First-principles data

Task: estimate the r²SCAN result for VIrSi2 [Pmc21] (-3% biaxial strain in the (001) plane).
Answer: lattice constant a 3.769 Å, lattice constant b 4.403 Å, lattice constant c 6.322 Å, density 9.474 g/cm³, mean distance to the nearest neighbour 2.304 Å and shortest distance from Si to its first shell of neighbours 2.294 Å

Q: What does optB88-vdW give for HfS4Ti [P-3m1, #164] (biaxially strained by +2% in the (0001) plane)?
A: The energy relative to the unstrained cell is 8.236 meV/atom and the mean in-plane stress, positive in tension is 3.090 GPa.